Crystal; Space group; System; Functional; Remark; Result
amorphous InGaZnO4; -; "O atom (bonded to 2 In and 1 Zn; 2.95 Å from the defect) at an O vacancy holding one H (charge +1; as H on metal; the missing O was bonded to 1 In, 1 Ga and 2 Zn; nearest metals Ga at 2.0 Å, Zn at 2.2 Å, Zn at 2.4 Å, In at 3.0 Å and Ga at 3.1 Å)"; r²SCAN; "such values missed their lab check; a learned potential made the glass"; "C_Q (e²qQ/h) of ¹⁷O 5.25 MHz; EFG tensor asymmetry 0.86"
amorphous SiO2 surface bearing 4.1 OH groups per nm²; -; "reaction C4H10O3P* + H2 → BuPO3H2 + H* at a full inhibitor layer of butylphosphonic acid (bound by BuPO3H2 + OH* → PC4H10O3* + H2O; 3.4 per nm²), supercell area of 1.45 nm²"; optB88-vdW//r2SCAN+rVV10; "r2SCAN+rVV10 missed its lab check on layers' densities and losses; one patch of a glass that a learned potential made; the slab has a lower form"; "transition-state energy relative to the adsorbed state 1.60 eV; E_TS − E(separated reactants) 1.42 eV; reaction energy before product desorption, relative to the separated reactants 0.50 eV; ΔE_rxn (separated reactants → separated products) 2.08 eV; ΔE_des (gaseous product) 1.58 eV"
2H-aluminium nitride; -; N_{i} center, charge +2, spin 1/2, about C1 symmetry, nucleus: N with 4 Al at 1.82 to 1.91 Å, 2.84 Å from the atom with the most spin; PBEsol on HSE06 geometries; the sign means little, as η is near 1; C_Q(¹⁴N) 0.32 MHz
elementary step CH2C(O)CHC(CH)O* + * → CH2C(O)CHC(C)O* + H* on Ru(0001); -; -; rev-vdW-DF2; this method missed its lab check; barrier height from the adsorbed reactant to the transition state 0.45 eV
monoclinic tetraboron carbide (B4C); Cm; W_{i} center; r2SCAN with HSE06 band edges; "a lower state may be missing; a charge may not be stable"; lowest stable charge state -3 e
AB-type thermal ALD of Mo on Mo(110) (A = MoH2(EtCp)2, B = (CH3)3CNH2); -; doses: 10 Pa for 2 s then 100 Pa for 10 s, with 5 s purges; a mean-field microkinetic model on r2SCAN+rVV10//rev-vdW-DF2 (worse than guessing on published processes); "this model missed its lab check; the precursor already loosens a ligand as it lands; the model has no sink for the precursor's carbon, so any that stays limits growth; no growth of Mo, with solid MoC favoured; that may be false, as this functional puts deposition too far uphill"; net per-cycle Mo growth at 200 °C 0.00 atoms/nm²
unsupported 8-cation-layer (101) slab cleaved from ferroelectric o-HfO2 (Pca21); -; biaxially strained by -3%, positive and negative faces capped with OH⁻ and H⁺ respectively, 1 of each per 34 Å² cell, polar axis [001]; HSE06 on r2SCAN+rVV10 geometries; "not checked against measurements; sensitive to the arrangement of H; the k-mesh can miss a band edge"; "electron affinity from the bulk CBM at the positive polar surface 1.08 eV; E_vac − E_CBM(bulk) at the negative polar face 0.93 eV"
ligand-exchange pathway from WF6 + Al(CH3)2Cl to WClF5 + Al(CH3)2F in the gas phase; -; -; transition-state theory with Eckart tunneling on ωB97M-V//ωB97X-D3(BJ) (ωB97X-V for some structures); not checked against measurements; "log₁₀[k_∞(100 °C)/(cm³ molec⁻¹ s⁻¹)] -18.9; log₁₀[k_∞(200 °C)/(cm³ molec⁻¹ s⁻¹)] -18.0; log₁₀[k_∞(300 °C)/(cm³ molec⁻¹ s⁻¹)] -17.3; log₁₀[k_∞(400 °C)/(cm³ molec⁻¹ s⁻¹)] -16.9"
fcc Ir Σ33(225)/[1-10] symmetric tilt boundary; -; -; GGA-PBEsol; not checked against measurements; work of separation into two free surfaces 5.24 J/m^2
otherwise H-passivated Si(111) surface; -; reaction Si2H6(g) → SiH3* + SiH3* (dissociative adsorption) at two neighbouring top atoms (bare Si and bare Si), surface supercell of 1.15 nm²; RPBE//r2SCAN+rVV10; r2SCAN+rVV10 missed its lab check on barriers; "forward reaction barrier from the adsorbed state 0.70 eV; saddle-point energy relative to the separated reactants 0.97 eV; reverse reaction barrier 3.02 eV; overall activation energy, largest rise from any state to a later one 0.97 eV"
alpha-gallium(III) nitride; -; Ni_{Ga} center, charge 0, spin 3/2, about C3v symmetry, nucleus: Ga with 4 N at 1.94 to 1.96 Å, 3.17 Å from the atom with the most spin, mean of 3 alike, the lower in isotropic coupling's size of 2 such; HSE; -; "⁶⁹Ga quadrupole coupling constant 2.71 MHz; asymmetry parameter of the electric-field-gradient (EFG) tensor 0.52; atomic spin population (Voronoi partitioning) 0.004 electrons; N_p↑ − N_p↓ in the atom's PAW sphere 0.001 electrons; d-orbital spin population in the atom's PAW sphere 0.004 electrons"
amorphous In-Ga oxide (In:Ga = 1:1); -; O atom (of those within 4 Å) whose 1s level changes most at an O vacancy (charge +2); LAK with a full core hole on r2SCAN geometries; "such values missed their lab check; a learned potential made the glass; some sites include a lasting rearrangement of the glass"; "centroid of the O K-edge X-ray absorption spectrum between 528 and 548 eV, broadened by 1 eV, aligned to the experimental peak of ZnO and averaged over 16 sites 538.50 eV; lowest of 16 site-resolved oxygen K-edge absorption centroids (taken from 528 to 548 eV, spectra broadened by 1 eV and calibrated to the experimental ZnO peak) 538.03 eV; O K-edge XANES centroid energy (max. of 16 sites, range 528–548 eV, broadening 1 eV, calibrated to the expt. ZnO peak) 539.22 eV; O K-edge NEXAFS centroid variability between sites (1 SD, n = 16) 0.31 eV; mean O K-edge absorption centroid energy of the 4 O atoms bonded to 2 In and 1 Ga (window 528–548 eV, broadening 1 eV, energy scale calibrated to the measured peak of ZnO) 538.38 eV; mean O K-edge absorption centroid energy of the 6 O atoms bonded to 1 In and 2 Ga (window 528–548 eV, broadening 1 eV, energy scale calibrated to the measured peak of ZnO) 538.78 eV"
gaseous Mo(PF3)5; -; name: pentakis(trifluorophosphine)molybdenum; binary-encounter-Bethe (BEB) theory on Hartree-Fock orbitals with an ωB97M-V threshold; "not checked against measurements; Hartree-Fock's electronic state may differ from DFT's"; "total electron-impact ionization cross section at 70 eV 27.0 Å²; total electron-impact ionization cross section at 100 eV 28.9 Å²; total electron-impact ionization cross section at 200 eV 26.2 Å²; total electron-impact ionization cross section at 500 eV 17.2 Å²; total electron-impact ionization cross section at 1000 eV 11.0 Å²"
amorphous InGaZnO_x (In/Ga/Zn molar ratio 2/1/3); -; "metal with a share of the trapped electrons at interstitial H (charge -1; with two electrons trapped on metals)"; HSE06 on r2SCAN geometries; "such values missed their lab check, which had only other elements; a learned potential made the glass; some sites may ionize in a larger cell; most sites include a lasting rearrangement of the glass; most sites are probably less stable than at charge +1"; "6-site mean of the magnitude of C_Q = eQV_zz/h for In-115 where the atom in question is In 297 MHz; minimum magnitude of the ¹¹⁵In quadrupolar coupling constant C_Q over 6 In sites 172 MHz; ¹¹⁵In C_Q magnitude (max. of 6 In sites) 401 MHz; ¹¹⁵In NQCC (C_Q) magnitude scatter (1σ, N = 6 In sites) 84 MHz"
gaseous CoCl(CO)2; -; name: dicarbonylchlorocobalt; ωB97M-V//ωB97X-D3(BJ); "not checked against measurements; unsure, as CCSD(T) disagrees; spin-contaminated"; adiabatic electron affinity (EA_a) 1.54 eV
SiC; P63mc; Ti on Si's site at the Si core of the Frank partial of vacancy type, 4H polytype, Burgers vector 1/4[0001], line along ⟨11-20⟩, fault plane (0001), lowest core structure found, one defect per 12.3 Å of line; HSE06 on r2SCAN geometries; "the same calculation in r2SCAN missed its lab check in Si; the clean core has a lower form, which was corrected for"; defect–dislocation interaction energy at defect charge q = 0, with attraction counted as positive 1.08 eV